Simulation summary

When Mg2CdZnO4 [P3m1, No. 156] (30% unlike-species pairs, P3m1 ordering) is calculated with GGA-PBE, the energy relative to the P3m1 order with 40% unlike pairs is 0.269 meV/atom.